Task: estimate the r²SCAN+rVV10 result for an I atom (bonded to Ti, and to Al of the surface; one of 2 alike) of intact adsorbed TiI4 on clean (110) surface of NiAl (1.08 nm⁻² coverage) (remark: at best metastable, as a reacted form is lower).
Answer: interatomic distance between bonded I and Ti atoms 2.73 angstrom, I(adsorbate)-Al(surface) bond distance 2.95 angstrom and height z (z = 0 at the top heavy atom of the adsorbate-free surface) 3.0 angstrom